DFT results

r2SCAN ΔSCF on r2SCAN+rVV10 geometries run on amorphous HfO2 with a surface OH density of 6.7 nm⁻², C atom (bonded to 2 H, O and C) of intact adsorbed SiMe3(OEt), coverage 0.84 per nm² (remark: not checked against measurements; one small patch, and a learned potential made the glass) finished: core-level C 1s binding-energy shift (relative to C bonded to 2 H, O and C in gaseous SiMe3(OEt)) = -0.92 eV, initial-state part of the C 1s shift (relative to C bonded to 2 H, O and C in gaseous SiMe3(OEt)) = 0.35 eV, final-state (screening) part of the C 1s shift (relative to C bonded to 2 H, O and C in gaseous SiMe3(OEt)) = -1.27 eV
r2SCAN ΔSCF on r2SCAN+rVV10 geometries run on RuAl(110) (clean surface), C atom (bonded to 3 H and Al) of intact adsorbed AlMe2(OiPr), coverage 1.00 per nm² (remark: not checked against measurements; at best metastable, as a reacted form is lower) finished: C 1s core-level shift vs. C bonded to 3 H and Al in gaseous AlMe2(OiPr) (adsorbate-free surface work function added) = -1.35 eV, initial-state part of the C 1s shift (relative to C bonded to 3 H and Al in gaseous AlMe2(OiPr), after adding the adsorbate-free surface's work function) = 0.57 eV, final-state (screening) part of the C 1s shift (relative to C bonded to 3 H and Al in gaseous AlMe2(OiPr), after adding the adsorbate-free surface's work function) = -1.92 eV
PBEsol ΔSCF on r2SCAN+rVV10 geometries run on adsorbate-free Ru(0001), C atom (bonded to H and 2 C, and to Ru of the surface; one of 4 alike) of intact adsorbed benzotriazole, coverage 0.99 per nm² (remark: not checked against measurements) finished: core-level C 1s binding-energy shift (relative to C bonded to H and 2 C in gaseous benzotriazole, 1.38 and 1.39 Å from its heavy neighbours, after adding the adsorbate-free surface's work function) = -1.28 eV
r2SCAN ΔSCF on r2SCAN+rVV10 geometries run on bare Ge(100), with buckled dimers (p(2×2)), C atom (in C2H6N; bonded to 3 H and N; one of 2 alike) of the adsorbed product of the step Hf(NMe2)4 → Hf(NMe2)3* + NMe2*, coverage 0.78 per nm² (remark: not checked against measurements; the product may have lower forms) finished: C 1s CLS vs. the C site with one N and 3 H as bonded neighbours in gas-phase TDMAHf = -0.96 eV, C 1s binding-energy shift excluding final-state relaxation (reference: C bonded to 3 H and N in the gas-phase Hf(NMe2)4 precursor) = 0.74 eV, C 1s binding-energy shift due to final-state effects, relative to carbon bonded to 3 H and N in gaseous tetrakis(dimethylamido)hafnium = -1.70 eV